Simulation summary

When diffusion of the interstitial O along the coincidence interface of tetragonal WSi2(110) with Ti-terminated TiN(111) (surface cell ratio 4:9, misorientation 0.2°, ε1 = 1.2% and ε2 = 0.4% in TiN) is calculated with DFT-PBEsol (remark: the same calculation in r2SCAN missed its lab check; an idealized interface), the segregation energy from the same defect in bulk WSi2 (negative if bound) is -3.73 eV.